Formula, Symmetry, Functional, Longitudinal speed of sound in a polycrystal [km/s], Transverse speed of sound in a polycrystal [km/s], Elastic Debye temperature [K]
CoMnNiPt, Pmmm, HSE06 hybrid DFT, 4.624, 2.474, 344.1